Computed values

optB88-vdW//r2SCAN+rVV10 gives the reaction FC6H4NH2* → FC6H4NH2 at a full inhibitor layer of FC6H4NH2 (bound by FC6H4NH2 + OH* → C6H5NF* + H2O; 3.3 per nm²) on OH-terminated amorphous HfO<sub>2</sub> (6.7 OH nm⁻²) (surface cell area 1.19 nm²) (remark: r2SCAN+rVV10 missed its lab check on layers' densities and losses; one patch of a glass that a learned potential made; the saddle may be that of another motion) a reaction barrier of 0.37 eV. transition-state theory on optB88-vdW//r2SCAN+rVV10 predicts that bis(ethylcyclopentadienyl)ruthenium adsorbed on a full inhibitor layer of 3-hexyne (bound by hexyne + H* → C6H11*; 3.1 per nm²) on TiN(111), with a full layer of O in the places of the next N, and H on one O in three (1.62 nm² cell, gas at 10 Pa) (remark: not checked against measurements; with estimated vibrations) has a log10 θ<sub>eq</sub> of the intact molecule at 250 °C, neglecting reactions of -7.3.